Simulation summary

1. non-crystalline InGaZnO$_4$, O atom (neighbours Ga at 1.81 Å (which has 4 O), Zn at 1.97 Å (5 O), In at 2.10 Å (5 O); 3.6 Å from the defect) at interstitial H (charge -1; as H on metal; nearest metals Ga at 1.6 Å, Zn at 1.7 Å, In at 2.9 Å, Zn at 3.0 Å and Zn at 3.5 Å): HSE06 ΔSCF on r²SCAN geometries (remark: not checked against measurements; a learned potential made the glass; usually not the lowest form at this charge; includes a lasting rearrangement of the glass; without the cell's charged background, about 0.2 eV higher per unit of positive charge) ΔE$_B$(O 1s) with respect to the pristine-film O average -0.20 eV